According to PBEsol, monoclinic Na₂ScSbSe₄ (P2/m, #10) (remark: doubtful) has an electron effective mass of 0.21 mₑ. At the r²SCAN level, hexagonal SrPtO₃ (P6₃22, #182) (remark: doubtful) shows an electron effective mass of 1.59 mₑ. According to r²SCAN, tetragonal CdSc₂O₄ (P4̄2m, #111) has an electron effective mass of 0.49 mₑ. At the PBEsol level, trigonal SrBePH (P3m1, #156) shows an electron effective mass of 0.79 mₑ. According to SOGGA, rhombohedral Cs₂K₂ZnBi₂ (R3̄m, #166) has an electron effective mass of 0.20 mₑ. At the MS2 level, tetragonal Na₂BiH (I4mm, #107) shows an electron effective mass of 0.11 mₑ. At the r²SCAN+D3(BJ) level, triclinic ordered AuSI₀.₇₅Br₀.₂₅ (P1, #1) shows an electron effective mass of 0.87 mₑ. According to r²SCAN, orthorhombic ordered CsNa₀.₅Li₀.₅MnTe₂ (C222, #21) (remark: not the ground state; doubtful) has an electron effective mass of 1.23 mₑ.